DFT results

Compound & Space group & Case & Method & Remark & Result \\
\hline
organosilicate glass (SiCOH) with two methyl groups to three Si (modelled as Si27C18O45H54) & - & reaction Si-O + HF → Si-F + H-O of one molecule with one Si-O bond, at one 1.63 Å bond picked as typical, with the attacked Si bonded to 3 O and 1 C, and the leaving O to 2 Si at an angle of 145° to the bond & PBE0-D3(BJ) on r²SCAN+rVV10 geometries & the same calculation in r2SCAN+rVV10 missed its lab check on reaction energies; the glass is a bond-switching model & ΔE$_{rxn}$ (vs. free molecule + empty glass, negative = favourable) -0.23 eV \\
gas-phase reaction WF(OH)5 → WF(OH)4 + OH & - & - & a collision-limit estimate on PBE0-D3(BJ) & not checked against measurements & upper limit of log10 k∞ (k∞ in s⁻¹) at 200 °C -18.5; upper limit of log10 k∞ (k∞ in s⁻¹) at 300 °C -12.2; upper limit of log10 k∞ (k∞ in s⁻¹) at 400 °C -7.8 \\
a-InGaZnO (In:Ga:Zn = 4:1:1) & - & In atom (bonded to 5 O at 2.04 to 2.47 Å), undefected host, quenched structure no. 2 & DFT (r2SCAN) & such values missed their lab check, which had only other elements; a learned potential made the glass & QCC C_Q for In-115 264 MHz; electric field gradient asymmetry parameter 0.66 \\
aminated monoclinic HfO2(001), with 3.8 bridging NH2 and 3.8 bridging OH per nm² & - & surface Hf atom (bonded to 6 O, and to O of the adsorbate; 1.6 Å below the adsorbate-free surface's top heavy atom) beside reacted acetic acid (split into C2H3O2 (on Hf) and H (on N)), coverage 0.95 per nm² & PBEsol ΔSCF on r²SCAN+rVV10 geometries & its lab check passed, but had no case like this; the surface is metastable, as it has a lower form; other products may be lower; less sure for a transition metal in a compound & E$_B$(Hf 4f7/2) − E$_B$(substrate Hf 4f7/2) 0.14 eV \\
O(ads) on Rh(111) with an existing CH$_2$CHCH$_2$ coverage of 2.0 nm⁻² & - & slab cell with a surface area of 1.01 nm² & rev-vdW-DF2 & - & closest O(ads)–Rh(surf) contact 1.99 Å \\
H-covered Si(111) surface, apart from the reacting sites & - & reaction Ge2H6(g) → Ge2H5* + H* (dissociative adsorption) at two neighbouring top atoms (bare Si and bare Si), in-plane supercell area 1.15 nm² & RPBE//r²SCAN+rVV10 & r2SCAN+rVV10 missed its lab check on barriers & E$_a$ from the adsorbed state 0.14 eV; transition-state energy relative to the separated reactants 0.13 eV; barrier for the reverse reaction 2.24 eV \\
α-cristobalite SiO2(101) with 4.9 single silanols per nm² & - & band of the rock of CH3 bonded to N (mixed with the antisymmetric deformation of CH3 bonded to N; the highest in wavenumber of 3 such; one mode per cell) at the reacting site after the step O-H* + Mo(NtBu)2(NMe2)2 → O-Mo(NtBu)2(NMe2)* + HNMe2, 1.6 nm² cell & rev-vdW-DF2 & such values missed their lab check in r2SCAN+rVV10; the product may have lower forms & harmonic vibrational frequency 1240 cm⁻¹ \\
3R-MoS2 & R3m & Sb on Mo's site & DD-RSH-CAM & - & nearest-neighbor Sb-S distance (charge state 0) 2.50 Å; Sb displacement from the ideal lattice site, charge state 0 0.04 Å; nearest-neighbor Sb-S distance (charge state -1) 2.50 Å; Sb displacement from the ideal lattice site, charge state -1 0.01 Å \\
Cu substituting for Al at the (211) twin boundary in θ-CuAl2 & - & solute concentration per unit boundary area: 1.36 nm⁻² & RPBE & not checked against measurements; may include another fault beside the boundary & ΔE$_{seg}$, most stable site, referenced to the like site in bulk CuAl$_2$ (negative for binding) -0.43 eV \\
β-Si$_3$N$_4$(0001) surface with 6.0 NH$_2$/nm² and 6.0 NH/nm² & - & reaction N-H* + SiH2I2 → N-SiH2I* + HI (first ligand exchange), in-plane supercell area 1.50 nm² & HSE06-D3(BJ)//r²SCAN+rVV10 & not checked against measurements & adsorption energy before reaction, E(adsorbed) − E(separated) -0.90 eV; reaction energy ΔE, separated reactants → separated products -0.28 eV; energy change from separated reactants to products still adsorbed on the surface -1.29 eV; desorption energy of the gaseous product 1.01 eV \\
the aqueous cleavage of the Si-O bond of Si(OH)2F-OSi(OH)3 (a cluster model of SiO2) by acid hydrolysis with H3O⁺ & - & 3 further explicit waters, etchant at 1 mol/L, an alternative to the lowest path found, associative path & ωB97M-V/C-PCM//B3LYP-D4 & this method missed its lab check; probably too high, as the hydronium must stay beside the bond & activation free energy at 25 °C (largest rise from the reactants or any earlier minimum) 85.6 kJ mol⁻¹ \\
monoclinic gallium oxide & - & copper at the gallium position, defect density 1e20 cm⁻³, oct. Ga site, charge state 0, 2S = 2 & HSE06 (partly with r²SCAN force constants) + T-matrix and Boltzmann transport & the same calculation in r2SCAN missed its lab check; leaves out scattering by the defect's spin or reorientation; the longest shear waves are probably too slow & mean defect-induced phonon scattering rate at 1 THz 0.056 ns⁻¹ \\
Al(C$_2$H$_5$)$_2$F on Al-terminated gamma-TiAl(110) & - & - & optB88-vdW//rev-vdW-DF2 & the same calculation in rev-vdW-DF2 missed its lab check & adsorption energy, with more negative values meaning stronger binding -1.61 eV; ΔE$_{form}$ (ref. Al(s), CH$_4$(g), HF(g), H$_2$(g)) -0.35 eV \\
pristine (100) surface of TiN & - & reaction Ru(EtCp)2 → C14H17Ru* + H* (by C-H scission, on the surface's metal atoms; Ru(EtCp)2 = bis(ethylcyclopentadienyl)ruthenium) at a full inhibitor layer of bis(dimethylamino)dimethylsilane (bound by SiMe2(NMe2)2 → SiC4H12N* + C2H6N*; 1.1 per nm²), supercell area 1.78 nm², p$_{gas}$ = 10 Pa & transition-state theory on r²SCAN+rVV10 & not checked against measurements; from a constrained structure, not a true saddle; other bonds change too; with estimated vibrations & log10 of the reverse rate constant in s⁻¹ at 250 °C 9.7 \\
alpha-alumina & R$\bar{3}$c, No. 167 & interstitial oxygen, charge -1, spin 1/2, about C2 symmetry, nucleus: Al with 7 O at 1.85 to 2.14 Å, 1.85 Å from the atom with the most spin, mean of 2 alike & PBEsol on HSE06 geometries & this charge is never the stable one & ²⁷Al quadrupolar coupling constant 2.11 MHz; net spin within the atom's Voronoi cell -0.004 electrons \\
amorphous InGaZnO$_4$ with a low mass density of 5.24 g cm⁻³ & - & metal atom (of those within 4 Å) whose 1s level changes most at an O vacancy (charge +2) & HSE06 ΔSCF on r²SCAN geometries & not checked against measurements; a learned potential made the glass; without the cell's charged background, about 0.2 eV higher per unit of positive charge; some sites include a lasting rearrangement of the glass & Ga 2p binding energy minus its mean value in the defect-free film (averaged over 7 Ga sites) 0.68 eV; minimum Ga 2p core-level binding-energy shift over 7 Ga sites (relative to the Ga mean in the defect-free film) -0.59 eV; Ga 2p core-level binding energy shift relative to the Ga average in the defect-free film (maximum over 7 sites where the atom is Ga) 1.79 eV \\
4H-SiC & P63mc & Bi on C's site, on the 2b site with 4 Si neighbours at a mean 1.88 Å & DFT (r2SCAN) & - & number of unpaired electrons in the +2 charge state 1; number of unpaired electrons in the +1 charge state 0.0; number of unpaired electrons in the 0 charge state 1; Bi local moment for q = +2 (PAW sphere) 0.28 μ_B; Bi local moment for q = 0 (PAW sphere) 0.01 μ_B \\
amorphous indium-gallium oxide (3:1 In:Ga) & - & O atom (neighbours In at 2.09 Å (which has 5 O), In at 2.15 Å (6 O), Ga at 2.16 Å (5 O), In at 2.38 Å (6 O)), quenched, defect-free, sample ID 4, 1 eV broadening applied, energy calibrant: measured ZnO peak & r²SCAN with a full core hole & not checked against measurements; a learned potential made the glass & oxygen K-edge photoabsorption cross section at peak 1 of 2 1.13 Mb; peak absorption cross section at the oxygen K edge (2nd peak out of 2) 0.69 Mb \\
zirconium atom replacing molybdenum next to a missing tellurium atom in a free-standing 2H-MoTe$_2$ monolayer & - & - & r²SCAN+rVV10 & such values missed their lab check & (+/0) CTL above the VBM -0.01 eV; (+/0) CTL below the CBM 1.19 eV; vacuum-aligned ε(+1/0) -5.09 eV; (0/-) CTL above the VBM 0.40 eV; (0/-) CTL below the CBM 0.77 eV; vacuum-aligned ε(0/-1) -4.68 eV \\
missing O atom with 2 F atoms added, near the boundary of amorphous HfO$_2$ on amorphous InGaZnO$_4$ & - & a-HfO$_2$ side of interface 1, d = 0.0 Å & hybrid DFT (HSE06) & one site in one model; includes a wider rearrangement of the stack; this method missed its lab check & ε(+2/0) − E$_{VBM}$, a-InGaZnO$_4$ 1.76 eV \\
amorphous In-Ga-Zn oxide (In:Ga:Zn = 5:1:3) & - & Zn atom (bonded to 4 O; 3.68 Å from the defect) at an O vacancy (charge 0; the missing O was bonded to 2 In, 1 Ga and 1 Zn; nearest metals Ga at 1.8 Å, In at 2.1 Å, In at 2.1 Å, Zn at 2.5 Å and Ga at 3.5 Å) & LAK on r²SCAN geometries & such values missed their lab check; a learned potential made the glass; the sign means little, as η is near 1 & ⁶⁷Zn quadrupolar coupling constant C_Q 16.8 MHz \\
(0001) surface of GaN, three quarters of its topmost gallium atoms capped by OH and the remainder by H$_2$O, after exchanging 2.9 OH per square nanometer for bromine & - & reaction OH(surface) + HBr(g) → Br(surface) + H2O(g), 1.05 nm² slab cell & r²SCAN+rVV10 & not checked against measurements; a rebuilt layer, which a real surface needn't reach; the polar slab has an unscreened field; the starting surface has a lower form & integral reaction energy at this coverage, averaged from zero coverage -0.63 eV; mean energy of reaction for raising the coverage from 1.0 per nm² to this value -0.56 eV \\
InS$_2$Ta & P$\bar{6}$m2, No. 187 & structure optimized with r2SCAN & hybrid DFT (HSE06) & - & Fermi velocity averaged over the Fermi surface 7.27 ×10⁵ m/s \\
gas-phase dissociation ZnMe(SH) → Zn(SH) + CH3 & - & - & r²SCAN-D4//ωB97X-D3(BJ) & not checked against measurements & bond dissociation energy D_0 2.93 eV \\